Computed values

Crystal, Symmetry, System, Theory, Remark, Result
Sc2ZrTi3Mn2P4, Cm, -, SevenNet-l3i5 (machine-learned potential), -, heat of formation -0.97 eV/atom
KBaBi, P63/mmc, -, r2SCAN+SOC, -, heat of formation -0.91 eV/atom
V5WRu4, P4/mmm, "(110) surface, 8.5 Å film", HSE06, -, E_vac − EF 4.80 eV
A15 Mo₃Ge, -, "Hf-for-Mo substitution, 1 in every 24 substituted", r2SCAN+SOC, doubtful: it includes the strain energy of another functional's geometry, energy of substitution -0.49 eV
AgCuZnSnTe4, I-4, "In substituting for Sn, 1 in 4", HSE06, -, calculated widest gap in the density of states around EF 0.457 eV; calculated energy of the lowest unoccupied state relative to the highest occupied state 0.000 eV
AuPS₂, "Pm, #6", -, r2SCAN+D3(BJ), -, V/N 21.8 Å3/atom
AlSbSe₄, "C2/m, #12", "neutral Se self-interstitial, 36-site supercell", r2SCAN+D3(BJ), -, density of states N(E) averaged over approximately EF ± 0.4 eV 0.332 states/eV per atom
Pt₄Cu₅Al, "P1̄, #2", "(100) facet, thickness t = 8.4 Å", EAM (force field), -, E_surf 2.55 J m-2
V₂NAs, "P6₃/mmc, #194", "(112̄0) facet, thickness t = 4.6 Å", r2SCAN, -, E_surf 1.53 J m-2
Sc₂IrAl, "P4/mmm, #123", "neutral Sc vacancy, vs. pure elements, 32 atoms/cell", vdW-DF2, doubtful: it includes the strain energy of another functional's geometry, defect formation enthalpy ΔHf 1.66 eV
Hf₅N₄, "R3̄m, #166", "C-for-N substitution (site 2 of 2), 1 in every 16 substituted", r2SCAN, doubtful, energy of substitution 1.07 eV
ordered Sr₀.₅Ca₀.₅O₂, "C2/m, #12", -, HSE06, -, calculated Eg 4.26 eV